compound, system, method, remark, result
"near-interfacial V_O defect with one S atom added, a-Al2O3 on a-InGa3Zn2O8", 0.7 Å into the a-Al2O3 from interface 1, HSE06, one site in one model; shallow levels aren't counted; the passivant doesn't stay bonded at the defect; the defect moves or rebonds away from this site; includes a wider rearrangement of the stack; a more oxidized form may be more stable; its depth differs with its charge, stable charge with the Fermi level at the VBM of amorphous InGa3Zn2O8 6 e
indium substituting for hafnium near the interface of amorphous HfO2 on amorphous InGa3Zn2O8, "at a depth of 5.7 Å in amorphous HfO2 from interface 2, 7-fold coordinated by O", HSE06, one site in one model; shallow levels aren't counted; includes a wider rearrangement of the stack, stable charge with the Fermi level at the VBM of amorphous InGa3Zn2O8 1 e; stable charge with the Fermi level at the CBM of amorphous InGa3Zn2O8 -1 e